DFT results

We ran r²SCAN on a regular O atom (as a self-trapping site) near the interface of amorphous HfO2 on amorphous InGaZn4O7 (2.3 Å into the amorphous InGaZn4O7 from interface 2, at a site bonded to 1 Ga + 1 In + 1 Zn, Fermi level at the VBM of amorphous InGaZn4O7) (remark: one site in one model; not checked against measurements) and found that its formation energy from the neutral site as built (charge +1) is -0.20 eV and its formation energy from the neutral site as built (charge 0) is 0.00 eV.